Simulation summary

Q: What does r2SCAN give for LaPtSi in I4₁md?
A: The La 5d PDOS at E_F (states/eV/La atom) is 0.65, the La 4f PDOS at E_F (states/eV/La atom) is 0.092, the Pt 5d PDOS at E_F (states/eV/Pt atom) is 0.29 and the Si 3p PDOS at E_F (states/eV/Si atom) is 0.68.